Simulation summary

[r²SCAN+rVV10] Rh(111)/wz-Zn0.67Mg0.33O(0001)/Rh(111) heterostructure under short-circuit conditions, 8 cation layers thick, ordered alloy with zigzag minority-cation chains, fcc Rh strained to match the film, abrupt interfaces, single domain, layers numbered from the interface the polarization points away from (remark: not checked against measurements): out-of-plane polar cation–anion displacement in cation layer 1 = 0.57 Å, out-of-plane polar cation–anion displacement in cation layer 2 = 0.62 Å, out-of-plane polar cation–anion displacement in cation layer 3 = 0.62 Å, out-of-plane polar cation–anion displacement in cation layer 4 = 0.62 Å, out-of-plane polar cation–anion displacement in cation layer 5 = 0.62 Å, out-of-plane polar cation–anion displacement in cation layer 6 = 0.62 Å
[r2SCAN] amorphous oxide of Ga and Zn in the atomic ratio 2:1, Ga atom (bonded to 5 O; 3.51 Å from the defect) at an O vacancy holding one H (charge -1; as H on metal; the missing O was bonded to 2 Ga and 1 Zn; nearest metals Ga at 1.6 Å, Zn at 1.8 Å, Ga at 3.1 Å, Zn at 3.4 Å and Ga at 3.5 Å) (remark: such values missed their lab check; a learned potential made the glass; metals trap two of the electrons): ⁷¹Ga NMR quadrupolar coupling parameter C_Q = -14.8 MHz, electric field gradient asymmetry parameter = 0.82